Simulation summary

Ti5Si3C in P63/mcm, (11-22) surface by r²SCAN => surface energy 2.18 J/m2
FeGa2O4 in Imma by r²SCAN+U+rVV10 => volume 10.3 Å³/atom
Ba2La2Se5 in Pnma by HSE06 => calculated least direct gap 2.19 eV, calculated band gap with spin-orbit coupling 2.11 eV
CoSn in P6/mmm by r²SCAN+rVV10 => volume 16.5 Å³/atom